| Crystal | Space group | Case | Method | Remark | Result |
|---|---|---|---|---|---|
| cubic Ru-Nb-In compound Ru2NbIn(111) surface | Fm-3m, no. 225 | top layer Ru, then Nb | r2SCAN | - | WF 4.34 eV |
| rhombohedral magnesium mercury oxide (MgHgO2) | R-3m, no. 166 | substitutional lanthanum impurity at the mercury site, equilibrated with the crystal's decomposition phases | r²SCAN with HSE06 band edges | further charges may be stable | defect formation energy at mid-gap 4.18 eV |
| orthorhombic magnesium silicon diphosphide (MgSiP2) | Pna21, no. 33 | (100) face, top layer P, then Mg, from the bulk band edges | r2SCAN | - | IP 5.73 eV |
| tetragonal CdAg2SiSe4 | I-42m, no. 121 | substitutional iron impurity at the cadmium site, at the allowed chemical potentials that minimize its formation energy | r²SCAN+rVV10 with HSE06 band edges | - | defect formation energy at mid-gap 0.20 eV |
| Ca4Ta2O9 | P21/c | Ti on Ta's site, site 4e at 0.33 0.51 0.16, in the growth that favours it most | r²SCAN with HSE06 band edges | - | defect formation energy at mid-gap -0.02 eV |
| cubic Y2O3 | Ia-3 | vacancy of O next to a vacancy of O | PBE0 | - | association energy ((V_{O}–V_{O}) (q = +4) formed from V_{O} (q = +2) + V_{O} (q = +2), > 0 is attractive) -0.98 eV; association energy ((V_{O}–V_{O}) (q = +3) formed from V_{O} (q = +1) + V_{O} (q = +2), > 0 is attractive) -0.41 eV; association energy ((V_{O}–V_{O}) (q = +2) formed from V_{O} (q = +1) + V_{O} (q = +1), > 0 is attractive) -0.08 eV; association energy ((V_{O}–V_{O}) (q = +1) formed from V_{O} (q = 0) + V_{O} (q = +1), > 0 is attractive) 0.44 eV; association energy ((V_{O}–V_{O}) (q = 0) formed from V_{O} (q = 0) + V_{O} (q = 0), > 0 is attractive) 0.05 eV; association energy ((V_{O}–V_{O}) (q = -1) formed from V_{O} (q = -1) + V_{O} (q = 0), > 0 is attractive) 0.22 eV |
| orthorhombic C14H10N6S4Zn | P21212, no. 18 | carbon vacancy, 4c (0.1, 0.3, 0.12) | r²SCAN+rVV10 with HSE06 band edges | further charges may be stable | trap level Et − Ev (+/0) 0.48 eV; trap depth Ec − Et (+/0) 2.16 eV |
| zincblende GeSi | - | substitutional boron impurity at the silicon site, at the allowed chemical potentials that minimize its formation energy | r²SCAN with HSE06 band edges | - | defect formation energy at mid-gap 0.81 eV |
| YMg5Rh | Cmcm | (100) surface, ending in YMg5Rh over YMg5Rh | r2SCAN | - | mean in-plane tensile surface stress 1.0 N/m |
| wurtzite mercury(II) selenide(11-20) surface | - | top layer HgSe, then HgSe | r²SCAN+rVV10 | - | mean in-plane tensile surface stress 0.3 N/m |
| rhombohedral K2SnS6H6 | R-3, no. 148 | - | r²SCAN+rVV10 | - | energy above the convex hull 0.0 meV atom⁻¹; E_coh per atom 3.08 eV/atom; calculated density 2.31 g/cm3; formation energy per atom including spin-orbit coupling -0.562 eV/atom |
| monoclinic Cd2Mg2Te3Se(11-1) surface | C2, no. 5 | top layer CdTe, then Te, from the bulk band edges | r²SCAN+rVV10 | - | IP 6.10 eV |